Calculated properties

Mn2AuGe (P4/mmm) by WC (remark: doubtful: the result may owe much to the strain of another method's geometry) → net spin moment 1.79 μB/atom
Hf2Co4AgAu (I4/mmm) by MS-B86bl → net spin moment 0.23 μB/atom
Ni5Ag (Cmmm, #65) by r2SCAN-L → net spin moment 0.49 μB/atom
CrAlS3 (Cmc21, #36) by optPBE-vdW → net spin moment 0.60 μB/atom
CoZn (Pm-3m, #221) by optPBE-vdW (remark: doubtful) → net spin moment 0.30 μB/atom
MgNbCo2 (P4/mmm, #123) by r2SCAN-L → net spin moment 0.31 μB/atom
hexagonal MnCoGe (P63/mmc, #194), (10-10) plane strained biaxially by +2.4% by AM05 → net spin moment 1.14 μB/atom; vs experiment: unstrained MnCoGe (Ni2In type, P63/mmc): saturation moment per atom = 0.92 μB
MnCo2CuN (P4/mmm, #123) by r2SCAN+rVV10 → net spin moment 1.31 μB/atom